formula; symmetry; case; functional; remark; result
Al3V; I4/mmm; interstitial O next to a vacancy of V, D022 structure; RPBE + defect scattering theory; "not checked against measurements; only the initial slope, as a whole at.% may add far less"; residual resistivity in the dilute limit (averaged over directions) 126 μΩ cm per at.%
scandium trialuminide; Pm-3m; vacancy-H pair (V_Sc–H_i), in a hole beside the vacant site; PBEsol + defect scattering theory; not checked against measurements; residual resistivity in the dilute limit 12.9 μΩ cm per at.%
Al2Ca; Fd-3m; interstitial N next to a vacancy of Ca; r²SCAN + defect scattering theory; "not checked against measurements; a host atom left its site as it relaxed"; residual resistivity in the dilute limit 20.7 μΩ cm per at.%
AlCu; C2/m; vacancy-H pair (V_Cu–H_i), Cu vacancy on Wyckoff 4i, NN Al at 2.49 Å, β = 125°; r²SCAN + defect scattering theory; not checked against measurements; "residual resistivity in the dilute limit (averaged over directions) 6.68 μΩ cm per at.%; residual resistivity in the dilute limit (along a) 8.27 μΩ cm per at.%; residual resistivity in the dilute limit (along b) 5.27 μΩ cm per at.%; residual resistivity in the dilute limit (along c) 6.35 μΩ cm per at.%"
ruthenium monoaluminide; Pm-3m; B on Al's site near Al on Ru's site; PBEsol + defect scattering theory; not checked against measurements; residual resistivity in the dilute limit 10.4 μΩ cm per at.%
hafnium disilicide; Cmcm; vacancy-O pair (V_Si–O_i), V_Si on 4c, nearest neighbor of the site Si at 2.58 Å; LAK + defect scattering theory; not checked against measurements; residual resistivity in the dilute limit (averaged over directions) 53.2 μΩ cm per at.%
Al3Ir; P63/mmc; rearranged defect originating from C_Al, initial configuration on aluminum site 4f; r²SCAN + defect scattering theory; "not checked against measurements; the lattice has imaginary phonons in one or more functionals; may not be converged with the cell's size; a host atom left its site as it relaxed; may depend on the cell's size; another form has nearly the same energy"; "residual resistivity in the dilute limit (averaged over directions) 124 μΩ cm per at.%; residual resistivity in the dilute limit (along a) 115 μΩ cm per at.%; residual resistivity in the dilute limit (along c) 141 μΩ cm per at.%"
Al8Mo3; C2/m; interstitial N next to a vacancy of Mo, vacancy on the 2a Mo site, cell with β = 101°; LAK + defect scattering theory; "not checked against measurements; only the initial slope, as a whole at.% may add far less; may not be converged with the cell's size"; residual resistivity in the dilute limit (averaged over directions) 2120 μΩ cm per at.%
gold; Fm-3m; vacancy-H pair (V_Au–H_i); PBEsol + defect scattering theory; -; residual resistivity in the dilute limit 3.13 μΩ cm per at.%
Al2Sc; Fd-3m; additional atom of scandium, in an Al site, the original Al pushed off it; r²SCAN + defect scattering theory; "not checked against measurements; less reliable, as a host atom has left its site"; residual resistivity in the dilute limit 47.1 μΩ cm per at.%
triniobium aluminide; Pm-3n; rearranged defect originating from C_Nb; PBEsol + defect scattering theory; "not checked against measurements; the lattice has imaginary phonons in one or more functionals; may not be converged with the cell's size; a host atom left its site as it relaxed; may depend on the cell's size"; residual resistivity in the dilute limit 62.8 μΩ cm per at.%
titanium trialuminide; I4/mmm; vacancy-C pair (V_Al–C_i), empty 2b Al site, TiAl3-type (D0_22) structure; RPBE + defect scattering theory; "not checked against measurements; another form has nearly the same energy"; residual resistivity in the dilute limit (averaged over directions) 13.4 μΩ cm per at.%
cobalt disilicide; Fm-3m; vacancy-Re pair (V_Co–Re_i), in a hole beside the vacant site; PBEsol + defect scattering theory; not checked against measurements; residual resistivity in the dilute limit 22.4 μΩ cm per at.%
Al3Y; P63/mmc; vacancy-O pair (V_Al–O_i), in a hole beside the vacant site; PBEsol + defect scattering theory; not checked against measurements; residual resistivity in the dilute limit (averaged over directions) 63.4 μΩ cm per at.%
Al3Ni; Pnma; rearranged defect that replaces one Al with N; RPBE + defect scattering theory; not checked against measurements; residual resistivity in the dilute limit (averaged over directions) 51.0 μΩ cm per at.%
zirconium disilicide; Cmcm; vacancy-H pair (V_Zr–H_i); r²SCAN + defect scattering theory; not checked against measurements; "residual resistivity in the dilute limit (averaged over directions) 36.7 μΩ cm per at.%; residual resistivity in the dilute limit (along a) 26.0 μΩ cm per at.%; residual resistivity in the dilute limit (along b) 60.5 μΩ cm per at.%; residual resistivity in the dilute limit (along c) 23.5 μΩ cm per at.%"
Rh2Si; Pnma; vacancy-C pair (V_Rh–C_i), vacancy at the Rh 4c site, NN shell Si at 2.39 Å; r²SCAN + defect scattering theory; not checked against measurements; "residual resistivity in the dilute limit (averaged over directions) 64.6 μΩ cm per at.%; residual resistivity in the dilute limit (along a) 71.0 μΩ cm per at.%; residual resistivity in the dilute limit (along b) 72.5 μΩ cm per at.%; residual resistivity in the dilute limit (along c) 50.4 μΩ cm per at.%"
LiAl; Fd-3m; rearranged defect that began as Cl on Al's site; PBEsol + defect scattering theory; "not checked against measurements; a host atom left its site as it relaxed"; residual resistivity in the dilute limit 97.0 μΩ cm per at.%
AlHf; Cmcm; vacancy-N pair (V_Hf–N_i); PBEsol + defect scattering theory; "not checked against measurements; only metastable, as the same atoms are lower as a pair"; residual resistivity in the dilute limit (averaged over directions) 51.2 μΩ cm per at.%
nickel monosilicide; Pnma; Cl on Si's site near Si on Ni's site; PBEsol + defect scattering theory; "not checked against measurements; another form has nearly the same energy"; residual resistivity in the dilute limit (averaged over directions) 40.3 μΩ cm per at.%
titanium disilicide; Cmcm; vacancy-H pair (V_Ti–H_i); LAK + defect scattering theory; "not checked against measurements; another form may be the real one"; residual resistivity in the dilute limit (averaged over directions) 76.6 μΩ cm per at.%
Al3Li; Pm-3m; vacancy-O pair (V_Al–O_i); r²SCAN + defect scattering theory; not checked against measurements; residual resistivity in the dilute limit 12.3 μΩ cm per at.%
nickel disilicide; Fm-3m; Co on Ni's site near Ni on Si's site; RPBE + defect scattering theory; "not checked against measurements; the real crystal may never be dilute in its defects; probably only metastable against splitting into two defects"; residual resistivity in the dilute limit 14.7 μΩ cm per at.%